PBEsol predicts that monoclinic Fe5Ni (space group C2/m, no. 12) (remark: not the ground state; without LO-TO splitting) has a top zone-centre optical mode of 307 cm⁻¹.
r2SCAN gives a (11-20)-oriented surface of hcp gold (space group P63/mmc, no. 194) (8.6 Å thick film) (remark: doubtful) a surface energy per unit area of 0.9 J/m2. As measured, Au (fcc, Fm-3m) has a mean surface energy of 1.4 J/m² (solid surface tension).
PBEsol gives the (100) surface of WV2O6 (space group P42/mnm) (7.0 Å film) a net magnetic moment μ of 0.3 μ_B/atom.
HSE06 gives NaH2S2O4 (space group C2) a theoretical largest Eg near the Fermi energy of 5.223 eV and a theoretical occupied-unoccupied gap of 5.223 eV.